First-principles data

| Compound | Space group | Method | Result |
|---|---|---|---|
| monoclinic K6Si2OS6 | P21/c | r2SCAN | ρ 2.09 g cm⁻³; formation energy ΔEcp relative to the most competing phases -4 meV atom⁻¹; E_coh 3.88 eV/atom |
| Mn3Cu | Cmcm | r2SCAN | ρ 6.86 g cm⁻³; formation energy ΔEcp relative to the most competing phases 90 meV atom⁻¹; E_coh 3.39 eV/atom; DOS at EF 0.52 per eV per atom |
| rhombohedral Zr3HfC2 | R-3m | r2SCAN | ρ 7.72 g cm⁻³; formation energy ΔEcp relative to the most competing phases 32 meV atom⁻¹; E_coh 7.16 eV/atom; DOS at EF 0.53 per eV per atom |
| Ba2CaP2 | Ibam | r2SCAN+rVV10 | ρ 3.78 g cm⁻³; formation energy ΔEcp relative to the most competing phases 23 meV atom⁻¹; E_coh 4.04 eV/atom |